{"formula": "Ba2SrS3", "case": "(100)-cut slab, film thickness ~11 Å, {110}-oriented with respect to the parent cubic axes", "xc": "mBEEF", "electron affinity [eV]": 1.72}
{"formula": "(010)-oriented PbSn2Te3 surface", "sg": "Immm, no. 71", "case": "15.9 Å thick film", "xc": "SCAN", "electron affinity [eV]": 3.80}
{"formula": "ordered Hf0.25Zr0.5Ti0.25S2", "sg": "P2, no. 3", "case": "atomically thin sheet, N = 2 layers", "xc": "LDA", "electron affinity [eV]": 5.78}
{"formula": "(110)-oriented ZnHfN2 surface", "sg": "I-42d, no. 122", "case": "5.0 Å thick film", "xc": "PBEsol", "electron affinity [eV]": 2.70}
{"formula": "(001)-oriented KZrF5 surface", "sg": "Immm, no. 71", "case": "13.7 Å thick film", "xc": "r²SCAN", "electron affinity [eV]": 3.23}
{"formula": "FrLuSe2", "sg": "R-3m", "case": "(11-20) surface, 8.2 Å film", "xc": "r2SCAN+rVV10", "electron affinity [eV]": 1.97}
{"formula": "(010)-oriented lithium metatitanate surface", "sg": "C2/c, no. 15", "case": "4.3 Å thick film", "xc": "PBEsol", "electron affinity [eV]": 3.85}
{"formula": "(100)-oriented Ca2BeN2 surface", "sg": "I4/mmm, no. 139", "case": "3.5 Å thick film", "xc": "HSE06", "electron affinity [eV]": 1.22}
{"formula": "(11-20)-oriented ordered Cd0.5Hg0.5S surface", "sg": "R3m, no. 160", "case": "6.2 Å thick film", "xc": "LDA", "electron affinity [eV]": 4.19}
{"formula": "In2AlP3", "sg": "Cm", "case": "(010) surface, 12.2 Å film", "xc": "PBEsol+D3(BJ)", "electron affinity [eV]": 4.23}
{"formula": "indium monosulfide", "case": "Ga atom occupying an In lattice site (GaIn) in a sheet, substituted fraction x = 1/18", "xc": "HSE06", "electron affinity [eV]": 4.18}
{"formula": "(100)-oriented In5GaP6 surface", "sg": "C2, no. 5", "case": "6.2 Å thick film", "xc": "HISS", "electron affinity [eV]": 4.28}